formula, symmetry, system, method, remark, result
ordered Sn0.5Ge0.5, P3m1, under 3 GPa, DFT-r2SCAN, -, a-axis length 4.259 Å; unit-cell edge length c 10.54 Å; density ρ 5.756 g/cm3; average nearest-neighbor distance ⟨dNN⟩ 2.587 Å; shortest bond length from Sn to its first coordination sphere 2.596 Å; longest Sn–neighbour distance in the first coordination sphere 2.712 Å
CSi7, R3m, -, DFT-PBEsol, -, electronic DOS in a window of about ±0.2 eV centered on the Fermi energy 0.098 states/eV per atom
RhKSe2, R-3m, -, WC, -, cell volume per atom 22 Å³/atom
ordered In0.2Ga0.4Al0.4As, I-4m2, uniaxial [110] strain of -1.5%, DFT-r2SCAN, -, strain energy 1.255 meV atom⁻¹; uniaxial tensile stress (negative in compression) -1.104 GPa
SnY2CaO6, R3, -, DFT-PBEsol, -, elastic tensor component C33 166.2 GPa; elastic tensor component C44 62.43 GPa; Hill-averaged Poisson ratio 0.306; isotropic aggregate VP 6.406 km s⁻¹; S-wave velocity of the polycrystalline material 3.390 km s⁻¹; elastic Debye temperature θD 471.0 K
InMgBi, F-43m, at 3 GPa, WC, -, electronic DOS in a window of about ±0.2 eV centered on the Fermi energy 0.293 states/eV per atom; Fermi velocity averaged over the Fermi surface 7.135 10⁵ m/s
BiSb3S6, Cm, under 0.5 GPa, PET-OMAD-S+D3(BJ) (machine-learned potential), -, lowest zone-centre optic mode frequency (negative when imaginary) 51.90 cm^-1
ordered FrMnBr0.5Cl2.5, Amm2, uniaxial [100] strain of +2.4%, MVS, not the ground state, net magnetization 1.0 μ_B/atom